Simulation summary

| compound | system | functional | remark | result |
|---|---|---|---|---|
| hydrogen-covered silicon (001)-2×1 surface with a single subsurface germanium atom immediately under the reacting site | reaction Si2H6(g) + H* → SiH3* + SiH4(g) (exchange with a surface group; the molecule's Si atom gives one of its own H atoms to the leaving group, and takes the surface's) at a surface Si atom, 2.36 nm² cell | transition-state theory on ωB97M-V//r2SCAN+rVV10 | not checked against measurements | log₁₀ of the first-order rate constant for reaction from the adsorbed state, in s⁻¹, at 800 °C 3.8; log₁₀ of the first-order rate constant for reaction from the adsorbed state, in s⁻¹, at 1000 °C 5.2 |
| otherwise H-covered 2×1 Si(001) under an in-plane strain of +1.5% | reaction Cl* + H* → HCl(g) (recombinative desorption) at neighbouring atoms of two dimers in one row (Si-Cl and Si-H), 2.44 nm² cell | transition-state theory on RPBE//r2SCAN+rVV10 | r2SCAN+rVV10 missed its lab check on barriers; a lower path may exist; the products lie above the transition state | common logarithm of the reaction rate constant over the barrier (s⁻¹) at T = 400 °C -6.0; common logarithm of the reaction rate constant over the barrier (s⁻¹) at T = 600 °C -1.4; common logarithm of the reaction rate constant over the barrier (s⁻¹) at T = 800 °C 1.5; common logarithm of the reaction rate constant over the barrier (s⁻¹) at T = 1000 °C 3.5 |
| α-cristobalite SiO2(101) terminated by 4.9 non-geminal single silanol groups per nm² | reaction O-SiPh(OMe)2* + H2O + H2O → O-SiPh(OH)(OMe)* + MeOH + H2O (co-reactant's ligand exchange; following O-H* + SiPh(OMe)3 → O-SiPh(OMe)2* + MeOH; the grafted Si is bonded to one O of the surface), 1.63 nm² cell | transition-state theory on RPBE//r2SCAN+rVV10 | r2SCAN+rVV10 missed its lab check on barriers; a higher saddle may lie on the way; the products lie above the transition state | log₁₀ of the first-order rate constant for reaction from the adsorbed state, in s⁻¹, at 100 °C -7.6; log₁₀ of the first-order rate constant for reaction from the adsorbed state, in s⁻¹, at 200 °C -3.6; log₁₀ of the first-order rate constant for reaction from the adsorbed state, in s⁻¹, at 300 °C -1.0; log₁₀ of the first-order rate constant for reaction from the adsorbed state, in s⁻¹, at 400 °C 0.8 |